Compound  Space group  Method  Result
YNi2GeP  I4mm  r²SCAN  density 6.92 g/cm³; energy above competing phases 4 meV/atom; cohesive energy 5.06 eV/atom; states at Fermi level 0.42 per eV per atom
hexagonal KYI₃ (potassium yttrium iodide)  P6₃, hexagonal  r2SCAN+rVV10  density 4.13 g/cm³; cohesive energy 3.43 eV/atom; states at Fermi level 0.438 per eV per atom
tetragonal LaTcSi (lanthanum technetium silicide)  P4/nmm, tetragonal  r²SCAN  density 6.67 g/cm³; energy above competing phases -20 meV/atom; cohesive energy 5.59 eV/atom; states at Fermi level 0.52 per eV per atom
monoclinic K1 Li1 O5 Si2  P2₁, monoclinic  r²SCAN  density 2.57 g/cm³; energy above competing phases -15 meV/atom; cohesive energy 5.69 eV/atom